Simulation summary

crystal & symmetry & case & functional & remark & result & experiment \\
\hline
AuGa4PdZr2 & Amm2 & - & r2SCAN & - & ρ 9.245 g/cm³; nearest-neighbor distance averaged over all atoms 2.619 Å; a 6.422 Å; b-axis lattice constant 4.204 Å; lattice parameter c 10.18 Å; mean Zr-site bond distance (CN = 17) 3.176 Å & - \\
AlNbO6Pb2 & Fm-3m & uniaxial [110] strain of +1.2% & HSE06 & - & ρ 8.683 g/cm³; nearest-neighbor distance averaged over all atoms 2.103 Å; minimum first-shell distance around Al 1.917 Å; distance from Al to its farthest first-shell neighbor 1.945 Å; strain averaged over the two transverse directions -0.315 % & - \\
CN3VZr3 & P4/mmm & - & r2SCAN & not the ground state & ρ 6.719 g/cm³; nearest-neighbor distance averaged over all atoms 2.248 Å; a 4.562 Å; lattice parameter c 4.497 Å; mean V-site bond distance (CN = 6) 2.270 Å & - \\
lithium hexafluorostannate (Li2SnF6) & P312 & - & r2SCAN & - & ρ 4.091 g/cm³; nearest-neighbor distance averaged over all atoms 1.996 Å; a 5.087 Å; lattice parameter c 4.467 Å; mean Sn-site bond distance (CN = 6) 1.983 Å & - \\
Cd4SnO5 & I4/mmm & - & r2SCAN & - & ρ 7.801 g/cm³; nearest-neighbor distance averaged over all atoms 2.349 Å; a 3.392 Å; lattice parameter c 23.98 Å; mean O-site bond distance (CN = 6) 2.399 Å & - \\
Hg2Pb3S5 & R3m & - & r2SCAN+rVV10 & - & ρ 7.404 g/cm³; nearest-neighbor distance averaged over all atoms 2.648 Å; a 4.161 Å; lattice parameter c 53.09 Å; mean Hg-site bond distance (CN = 4) 2.592 Å & - \\
CaSe2Y & Imma & - & r2SCAN & - & ρ 4.811 g/cm³; nearest-neighbor distance averaged over all atoms 2.905 Å; a 8.222 Å; b-axis lattice constant 11.65 Å; lattice parameter c 8.268 Å & - \\
MgCoIrSn & F-43m & - & r2SCAN & - & ρ 10.69 g/cm³; nearest-neighbor distance averaged over all atoms 2.710 Å; a 6.258 Å; mean Co-site bond distance (CN = 8) 2.710 Å & - \\
Ba2MgO6Se & Fm-3m & -1.2% (001) biaxial strain & r2SCAN & - & ρ 6.309 g/cm³; nearest-neighbor distance averaged over all atoms 2.049 Å; minimum first-shell distance around Mg 2.107 Å; distance from Mg to its farthest first-shell neighbor 2.196 Å; ε_⊥ (normal to the (001) plane) 1.239 % & - \\
Ti3W2 & R-3m & - & r2SCAN & - & ρ 10.34 g/cm³; nearest-neighbor distance averaged over all atoms 2.663 Å; a 4.519 Å; lattice parameter c 13.93 Å; mean W-site bond distance (CN = 8) 2.730 Å & - \\
Ba2O6SnTi & Fm-3m & -0.75% (001) biaxial strain & PBEsol & - & ρ 6.796 g/cm³; nearest-neighbor distance averaged over all atoms 2.149 Å; minimum first-shell distance around Sn 2.061 Å; distance from Sn to its farthest first-shell neighbor 2.085 Å; ε_⊥ (normal to the (001) plane) 0.514 % & - \\
rock-salt germanium monosulfide & - & - & r2SCAN & - & ρ 4.442 g/cm³; nearest-neighbor distance averaged over all atoms 2.695 Å; a 5.389 Å; mean Ge-site bond distance (CN = 6) 2.695 Å & GeS (amorphous): density 3.31 g/cm³ (freshly precipitated powder) \\
AlBIn5P7 & R3m & - & r2SCAN & - & ρ 4.274 g/cm³; nearest-neighbor distance averaged over all atoms 2.389 Å; a 4.014 Å; lattice parameter c 69.24 Å; mean B-site bond distance (CN = 4) 2.279 Å & - \\
AlCuFeRu & F-43m & - & PBEsol & - & ρ 8.273 g/cm³; nearest-neighbor distance averaged over all atoms 2.527 Å; a 5.835 Å; mean Cu-site bond distance (CN = 8) 2.527 Å & - \\
Se6TaTiZr & P3m1 & - & r2SCAN+rVV10 & - & ρ 6.322 g/cm³; nearest-neighbor distance averaged over all atoms 2.612 Å; a 3.609 Å; lattice parameter c 18.48 Å; mean Zr-site bond distance (CN = 6) 2.657 Å & - \\
VWMo2Se8 & Imm2 & - & r2SCAN+D3(BJ) & - & ρ 7.210 g/cm³; nearest-neighbor distance averaged over all atoms 2.508 Å; a 3.306 Å; b-axis lattice constant 25.73 Å; lattice parameter c 5.732 Å; mean V-site bond distance (CN = 6) 2.485 Å & - \\
CoInRu4 & Pm & - & PBEsol & - & ρ 11.53 g/cm³; nearest-neighbor distance averaged over all atoms 2.567 Å; a 4.632 Å; b-axis lattice constant 2.727 Å; lattice parameter c 6.593 Å; β angle of the conventional unit cell 91.61 ° & - \\
BePbN2 & I-42d & - & HSE06 & - & ρ 8.664 g/cm³; nearest-neighbor distance averaged over all atoms 1.891 Å; a 4.540 Å; lattice parameter c 9.085 Å; mean Pb-site bond distance (CN = 4) 2.169 Å & - \\
Cd2Pb2Se5Sn & I4mm & - & r2SCAN & - & ρ 7.149 g/cm³; nearest-neighbor distance averaged over all atoms 2.817 Å; a 4.251 Å; lattice parameter c 29.63 Å; mean Cd-site bond distance (CN = 6) 2.947 Å & - \\
HfSi2Ta2 & P4/mbm & - & r2SCAN & - & ρ 12.21 g/cm³; nearest-neighbor distance averaged over all atoms 2.558 Å; a 6.823 Å; lattice parameter c 3.484 Å; mean Hf-site bond distance (CN = 4) 2.696 Å & - \\
Hf6VCrMn8 & I4/mmm & - & PBEsol & doubtful & ρ 11.82 g/cm³; nearest-neighbor distance averaged over all atoms 2.607 Å; a 4.297 Å; lattice parameter c 24.56 Å; average distance from the Hf site to its first coordination shell 2.804 Å & - \\
Co & Fm-3m & - & r2SCAN & - & ρ 9.034 g/cm³; nearest-neighbor distance averaged over all atoms 2.484 Å; a 3.512 Å; shortest interatomic distance involving Co 2.484 Å & density 8.8 g/cm³ (fcc, 298 K), a = 3.544 Å (β, fcc, 298 K) \\
AlIY & P-3m1 & - & r2SCAN+D3(BJ) & - & ρ 4.507 g/cm³; nearest-neighbor distance averaged over all atoms 2.897 Å; a 4.250 Å; lattice parameter c 11.44 Å; mean Al-site bond distance (CN = 3) 2.489 Å & - \\
BaLa5Se8 & I-4 & - & r2SCAN & - & ρ 6.236 g/cm³; nearest-neighbor distance averaged over all atoms 3.059 Å; a 9.222 Å; lattice parameter c 9.166 Å; mean Se-site bond distance (CN = 9) 3.297 Å & - \\